Computed values

- surface-hydroxylated anatase TiO2(001) (4.7 OH_t/nm²), Ti atom (in C11H19O2Ti; bonded to 2 O and 5 C, and to O of the surface) of the adsorbed product of the step O-Ti(C5Me5)(OMe)2* + H2O → O-Ti(C5Me5)(OH)(OMe)* + MeOH (earlier: Ti(C5Me5)(OMe)3 binds at O-H and loses OMe as MeOH), 0.78 nm⁻² coverage: HSE06 ΔSCF on r2SCAN+rVV10 geometries (remark: not checked against measurements; the real surface's full reconstruction is left out; the product may have lower forms; less sure for a transition metal in a compound) core-level Ti 2p3/2 binding-energy shift (relative to Ti bonded to 3 O and 5 C in gaseous Ti(C5Me5)(OMe)3) 0.99 eV
- bare m-HfO2(-111) surface, Ti atom (in C9H21O3Ti; bonded to 3 O, and to 2 O of the surface) of the adsorbed product of the step Ti(OiPr)4 → Ti(OiPr)3* + OiPr*, 0.76 nm⁻² coverage: PBEsol ΔSCF on r2SCAN+rVV10 geometries (remark: not checked against measurements; the product may have lower forms; less sure, as electrons probably drifted into a level that the hole pulls down; less sure for a transition metal in a compound) core-level Ti 2p3/2 binding-energy shift (relative to Ti bonded to 4 O in gaseous Ti(OiPr)4) 0.50 eV
- bare m-ZrO2(-111) surface, Ti atom (bonded to 4 N, and to 2 O of the surface) of intact adsorbed Ti(NMe2)4, 0.75 nm⁻² coverage: HSE06 ΔSCF on r2SCAN+rVV10 geometries (remark: not checked against measurements; less sure for a transition metal in a compound) core-level Ti 2p3/2 binding-energy shift (relative to Ti bonded to 4 N in gaseous Ti(NMe2)4) 0.86 eV
- bare TiN(100), surface Ti atom (bonded to 5 N, and to F and W of the adsorbate; 0.1 Å above the adsorbate-free surface's top heavy atom; one of 2 alike) beside the adsorbed product of the step WF5* → WF4* + F* (earlier: WF6 dissociates at its bond to F), coverage 0.86 per nm²: RPBE ΔSCF on r2SCAN+rVV10 geometries (remark: its lab check passed, but had no case like this; the product may have lower forms) core-level Ti 2p3/2 binding-energy shift (relative to the substrate's own line) 0.00 eV
- bare (001) surface of C54-TiSi2, surface Ti atom (bonded to 8 Si, and to Cl of the adsorbate; level with the adsorbate-free surface's top heavy atom; one of 2 alike) beside reacted SiMe2Cl2 (split into C2H6ClSi (on Si and Ti) and Cl (on Ti)), 0.64 nm⁻² coverage: r2SCAN ΔSCF on r2SCAN+rVV10 geometries (remark: its lab check passed, but had no case like this; the thin slab distorts; the surface is metastable, as it has a lower form; other products may be lower) core-level Ti 2p3/2 binding-energy shift (relative to the substrate's own line) 0.63 eV, initial-state part of the Ti 2p3/2 shift (relative to the substrate's own line) 1.05 eV, final-state (screening) part of the Ti 2p3/2 shift (relative to the substrate's own line) -0.42 eV
- chlorinated α-Al2O3(0001), with 5.1 terminal Cl and 5.1 bridging OH per nm², Ti atom (in C9H21O3Ti; bonded to 3 O, and to 3 O of the surface) of the adsorbed product of the step O-H* + Ti(OiPr)4 → O-Ti(OiPr)3* + iPrOH, 0.73 nm⁻² coverage: PBEsol ΔSCF on r2SCAN+rVV10 geometries (remark: not checked against measurements; the product may have lower forms; less sure, as electrons probably drifted into a level that the hole pulls down; less sure for a transition metal in a compound) core-level Ti 2p3/2 binding-energy shift (relative to Ti bonded to 4 O in gaseous Ti(OiPr)4) 2.26 eV
- Ir(111), with a quarter layer of O in fcc hollows (2×2), Ti atom (in Br3Ti; bonded to 3 Br, and to 2 O of the surface) of reacted TiBr4 (split into Br3Ti (on Ir and O) and Br (on Ir)), coverage 0.98 per nm²: r2SCAN ΔSCF on r2SCAN+rVV10 geometries (remark: not checked against measurements; other products may be lower; less sure for a transition metal in a compound) core-level Ti 2p3/2 binding-energy shift (relative to Ti bonded to 4 Br in gaseous TiBr4, after adding the adsorbate-free surface's work function) -3.08 eV, initial-state part of the Ti 2p3/2 shift (relative to Ti bonded to 4 Br in gaseous TiBr4, after adding the adsorbate-free surface's work function) -0.53 eV, final-state (screening) part of the Ti 2p3/2 shift (relative to Ti bonded to 4 Br in gaseous TiBr4, after adding the adsorbate-free surface's work function) -2.55 eV
- hydroxyl-terminated wurtzite ZnO(0001) with bridging OH at a surface density of 5.6 nm⁻², Ti atom (in C9H21O3Ti; bonded to 3 O, and to 2 O of the surface) of the adsorbed product of the step O-H* + Ti(OiPr)4 → O-Ti(OiPr)3* + iPrOH, 0.92 nm⁻² coverage: PBEsol ΔSCF on r2SCAN+rVV10 geometries (remark: not checked against measurements; the slab has an unscreened polarization field; the product may have lower forms; less sure for a transition metal in a compound) core-level Ti 2p3/2 binding-energy shift (relative to Ti bonded to 4 O in gaseous Ti(OiPr)4) -2.74 eV